Within ωB97M-V/SMD//B3LYP-D4, the second intermediate in the aqueous cleavage of the B-O bond of B(OH)2-OSi(OH)3 (a cluster model of borosilicate glass) by H3PO4 (2 further explicit waters, etchant at 1 mol/L, associative path; at this point: adduct) is found to have a B-O Wiberg bond order (bond to the leaving group) of 0.59, an IAO atomic charge at the B centre of 0.89 e and an IAO partial charge of the leaving oxygen atom of -0.77 e. the second transition state for cleavage of the B–O bond in the B2O3 cluster model B(OH)2-OB(OH)2 by OH⁻ in water (3 further explicit waters, etchant at 1 mol/L, associative path; at this point: B-O breaks) was studied in ωB97M-V/SMD//B3LYP-D4, where its B-O Wiberg bond order (bond to the leaving group) equals 0.20, its IAO atomic charge at the B centre equals 0.93 e and its IAO partial charge of the leaving oxygen atom equals -0.86 e. Within ωB97M-V/SMD//B3LYP-D4, the first intermediate in the aqueous cleavage of the B-O bond of B(OH)2-OSi(OH)3 (a cluster model of borosilicate glass) by HF with H3O⁺ (3 further explicit waters, etchant at 1 mol/L, its parts already together, associative path; at this point: adduct) is found to have a B-O Wiberg bond order (bond to the leaving group) of 0.75, an IAO atomic charge at the B centre of 0.95 e, an IAO partial charge of the leaving oxygen atom of -0.90 e and a Wiberg index of the B–F bond just formed of 0.71. Within ωB97M-V/SMD//B3LYP-D4, the first intermediate in the aqueous cleavage of the B-O bond of B(OH)F-OSi(OH)3 (a cluster model of borosilicate glass) by acid hydrolysis with H3O⁺ (3 further explicit waters, etchant at 1 mol/L, associative path; at this point: adduct) is found to have a B-O Wiberg bond order (bond to the leaving group) of 0.84, an IAO atomic charge at the B centre of 0.99 e and an IAO partial charge of the leaving oxygen atom of -0.89 e. the first transition state in the aqueous cleavage of the B-O bond of B(OH)2-OSi(OH)3 (a cluster model of borosilicate glass) by HF2⁻ with NH4⁺ (3 further explicit waters, etchant at 1 mol/L, its parts already together, associative path; at this point: B-F forms) was studied in ωB97M-V/SMD//B3LYP-D4, where its B-O Wiberg bond order (bond to the leaving group) equals 0.90, its IAO atomic charge at the B centre equals 0.92 e, its IAO partial charge of the leaving oxygen atom equals -0.88 e and its Wiberg bond index of the forming B–F bond equals 0.27. the third transition state in the aqueous cleavage of the B-O bond of B(OH)F-OSi(OH)3 (a cluster model of borosilicate glass) by H3PO4 (3 further explicit waters, etchant at 1 mol/L, associative path; at this point: B-O breaks) was studied in ωB97M-V/SMD//B3LYP-D4, where its B-O Wiberg bond order (bond to the leaving group) equals 0.23, its IAO atomic charge at the B centre equals 1.01 e and its IAO partial charge of the leaving oxygen atom equals -0.84 e. the second intermediate in the aqueous cleavage of the B-O bond of B(OH)2-OSi(OH)3 (a cluster model of borosilicate glass) by HCl (3 further explicit waters, etchant at 1 mol/L, its parts already together, associative path; at this point: adduct) was studied in ωB97M-V/SMD//B3LYP-D4, where its B-O Wiberg bond order (bond to the leaving group) equals 0.61, its IAO atomic charge at the B centre equals 0.75 e, its IAO partial charge of the leaving oxygen atom equals -0.77 e and its Wiberg index of the B–Cl bond just formed equals 0.81. Within ωB97M-V/SMD//B3LYP-D4, the first intermediate in the aqueous cleavage of the B-O bond of B(OH)2-OSi(OH)3 (a cluster model of borosilicate glass) by HF2⁻ with NH4⁺ (3 further explicit waters, etchant at 1 mol/L, its parts already together, associative path; at this point: adduct) is found to have a B-O Wiberg bond order (bond to the leaving group) of 0.79, an IAO atomic charge at the B centre of 0.93 e, an IAO partial charge of the leaving oxygen atom of -0.91 e and a Wiberg index of the B–F bond just formed of 0.66. Within ωB97M-V/SMD//B3LYP-D4, the second transition state in the aqueous cleavage of the B-O bond of B(OH)2-OSi(OH)3 (a cluster model of borosilicate glass) by OH⁻ (3 further explicit waters, etchant at 1 mol/L, associative path; at this point: B-O breaks) is found to have a B-O Wiberg bond order (bond to the leaving group) of 0.24, an IAO atomic charge at the B centre of 0.91 e and an IAO partial charge of the leaving oxygen atom of -1.01 e. Within ωB97M-V/SMD//B3LYP-D4, TS2 of the aqueous B(OH)2-OB(OH)2 + HF + H3O⁺ reaction (B–O cleavage, cluster model of B2O3) (3 further explicit waters, etchant at 1 mol/L, its parts already together, associative path; at this point: 2 H transfers) is found to have a B-O Wiberg bond order (bond to the leaving group) of 0.57, an IAO atomic charge at the B centre of 0.99 e and an IAO partial charge of the leaving oxygen atom of -0.63 e. the second transition state in the aqueous cleavage of the B-O bond of B(OH)2-OPO(OH)2 (a cluster model of borophosphosilicate glass) by HF2⁻ (3 further explicit waters, etchant at 1 mol/L, associative path; at this point: B-O breaks) was studied in ωB97M-V/SMD//B3LYP-D4, where its B-O Wiberg bond order (bond to the leaving group) equals 0.24, its IAO atomic charge at the B centre equals 0.99 e and its IAO partial charge of the leaving oxygen atom equals -0.98 e. the third intermediate in the aqueous cleavage of the B-O bond of B(OH)2-OSi(OH)3 (a cluster model of borosilicate glass) by HF with acetic acid (3 further explicit waters, etchant at 1 mol/L, its parts already together, associative path; at this point: adduct) was studied in ωB97M-V/SMD//B3LYP-D4, where its B-O Wiberg bond order (bond to the leaving group) equals 0.53, its IAO atomic charge at the B centre equals 0.97 e, its IAO partial charge of the leaving oxygen atom equals -0.77 e and its Wiberg index of the B–F bond just formed equals 0.74.